PET-OMAD-S (machine-learned potential) gives a neutral H interstitial in YHfSb (P4/nmm) (24-atom cell, from the pure elements) a ΔE$_{f}$ of -0.58 eV.
DFT (r2SCAN) predicts that neutral Ir$_{Al}$ (next to 3 Al and 3 Ir) in Ca$_{2}$Ir$_{2}$Al$_{3}$ (C2/m, #12) (28-atom supercell, elemental reference states) has a ΔE$_{f}$ of 1.37 eV.
N12 gives a neutral Sc vacancy in ScNiAlO4 (Imma) (28-atom cell, from the pure elements) (remark: not the ground state; doubtful: it includes the strain energy of another functional's geometry) a ΔE$_{f}$ of 10.60 eV.
DFT (PBEsol) predicts that a neutral Ga-on-N antisite in Sc4InGaN2 (P-6m2) (32-atom cell, from the pure elements) has a ΔE$_{f}$ of 6.78 eV.